Computed values

With r2SCAN+SOC, we obtain for a (100)-oriented surface of monoclinic Ta₅Mo (space group C2/m, no. 12) (4.9 Å film) a work function of 3.7 eV.
Calculations on the (11-20) surface of BaAuSn (space group P-6m2) (4.9 Å film) with hybrid DFT (HSE06) (remark: doubtful) yield a work function of 3.4 eV.
Calculations on a (112̄0)-oriented surface of trigonal Ir₃Si₂ (space group P3̄m1, no. 164) (7.9 Å film) with HSE12 yield a work function of 5.0 eV.
Calculations on a (111)-oriented surface of cubic Pd₆BBi₂ (space group Fm3̄m, no. 225) (14.5 Å film) with DFT-PBEsol yield a work function of 4.6 eV.
Calculations on the (001) surface of Mg5Ga2 (space group C2/c) (11.3 Å film) with HSE12s yield a work function of 3.9 eV.
With HSE12, we obtain for a (101̄0)-oriented surface of hexagonal Nb₂RuCo₃ (space group P6₃/mmc, no. 194) (8.2 Å film) (remark: doubtful) a work function of 4.0 eV.
With LDA+SOC, we obtain for a (001)-oriented surface of tetragonal InSn₂ (space group I4/mmm, no. 139) (22.1 Å film) a work function of 4.3 eV.
With DFT (r2SCAN), we obtain for a (100)-oriented surface of tetragonal U₂Pt₂In (space group P4₂/mnm, no. 136) (3.7 Å film) a work function of 3.4 eV.
With DFT-PBEsol, we obtain for a thin film exposing the (112̄0) face of Ba₂MgAu₆Al (about 10 Å thick (on the ordered crystal's own axes), with Ag for the outermost Au) a work function of 3.8 eV.
With DFT (r2SCAN), we obtain for the (001) surface of ScAu2Si (space group Cmcm) (13.9 Å film) a work function of 4.8 eV.
Calculations on a (110)-oriented surface of tetragonal MgAu₂Bi (space group P4/mmm, no. 123) (4.8 Å film) with DFT (r2SCAN) yield a work function of 3.9 eV.
Calculations on a (112̄0)-oriented surface of hexagonal Ba₃Sr (space group P6̄m2, no. 187) (6.4 Å film) with DFT-PBEsol yield a work function of 2.4 eV.
Calculations on the (110) surface of WMo9 (space group P4/mmm) (4.4 Å film) with DFT (r2SCAN) yield a work function of 4.5 eV.
Calculations on a (110)-oriented surface of tetragonal YScRuAg (space group P4mm, no. 99) (4.7 Å film) with r2SCAN+rVV10 yield a work function of 3.5 eV.
Calculations on a (010)-oriented surface of monoclinic BaSi₂ (barium silicide) (space group C2/m, no. 12) (4.2 Å film) with MS1 yield a work function of 3.7 eV.
With DFT-PBEsol, we obtain for a thin film exposing the (112̄0) face of BaAg₂Al (about 11 Å thick (on the ordered crystal's own axes), with Cu for the outermost Ag) a work function of 3.2 eV.
Calculations on a (100)-oriented surface of tetragonal MgMnPd₆ (space group I4mm, no. 107) (3.9 Å film) with DFT (r2SCAN) yield a work function of 4.6 eV.
Calculations on a (010)-oriented surface of orthorhombic ScZrGa₄ (space group Imm2, no. 44) (6.6 Å film) with hybrid DFT (HSE06) yield a work function of 4.3 eV.
Calculations on a (110)-oriented surface of tetragonal HfPd₂Ag (space group P4/mmm, no. 123) (12.0 Å film) with N12 yield a work function of 4.1 eV.
Calculations on a (110)-oriented surface of monoclinic Pd₅Zn₆ (space group C2/m, no. 12) (10.5 Å film) with r2SCAN+D3(BJ) yield a work function of 4.2 eV.
Calculations on a (100)-oriented surface of tetragonal BaScSi (space group P4/nmm, no. 129) (9.5 Å film) with DFT-PBEsol yield a work function of 2.9 eV.
Calculations on a (001)-oriented surface of monoclinic La₂Pd₂Au₃ (space group C2/m, no. 12) (6.7 Å film) with DFT (LDA) yield a work function of 4.9 eV.
With DFT (r2SCAN), we obtain for a (010)-oriented surface of orthorhombic V₇Ru₅ (space group Cmmm, no. 65) (12.6 Å film) a work function of 4.8 eV.
Experiment gives PtSi (Pnma) a work function of 5.4 eV (approximate mid-value of reported values). Calculations on a (110)-oriented surface of orthorhombic platinum monosilicide (space group Pnma, no. 62) (9.1 Å film) with r2SCAN+SOC yield a work function of 4.9 eV.
With rev-vdW-DF2, we obtain for a (101)-oriented surface of tetragonal RhSn₂ (space group I4/mcm, no. 140) (8.5 Å film) a work function of 4.6 eV.
Calculations on an isolated sheet of rhombohedral BaPbI (space group R3̄m, no. 166) (1 layer) with r2SCAN+D3(BJ) (remark: doubtful) yield a work function of 4.6 eV.
Calculations on a (110)-oriented surface of inverse Heusler Fe₂NiGa (6.0 Å film) with DFT (r2SCAN) yield a work function of 4.8 eV.
Calculations on a (100)-oriented surface of tetragonal Sc₅PSe₄ (space group I4/m, no. 87) (8.5 Å film) with DFT-PBEsol yield a work function of 3.1 eV.
Calculations on a sheet of TaSeTe (space group P3m1) (2 layers) with TM (remark: doubtful) yield a work function of 4.7 eV.
Calculations on bromine on the selenium site (Br_Se) in a sheet of Ga₄TeSeS₂ (1 in 4) with hybrid DFT (HSE06) (remark: doubtful) yield a work function of 3.5 eV.
With DFT-PBEsol, we obtain for a (101)-oriented surface of tetragonal Hf₅AlPb₂ (space group I4/mcm, no. 140) (9.8 Å film) a work function of 3.8 eV.
Calculations on the (10-10) surface of Sc4Ru3Ga (space group R-3m) (5.2 Å film) with r2SCAN+SOC yield a work function of 3.5 eV.